| Formula | System | Theory | Remark | Out-of-plane electric field in the film (negative if it opposes the polarization) [MV/cm] |
|---|---|---|---|---|
| orthorhombic (Pca2_1) Hf₀.₅Zr₀.₅O₂(001) ferroelectric capacitor with Ti-terminated TiN(111) electrodes at zero bias | 8 cation planes thick, ordered alloy, rock-salt TiN strained to fit the film, abrupt single-domain model, polarization counted from cubic fluorite, with Zr in place of all the outermost cations at its top interface, polarized away from the top interface | RPBE on r2SCAN+rVV10 geometries | not checked against measurements; the film became distorted at an interface | -3.2 |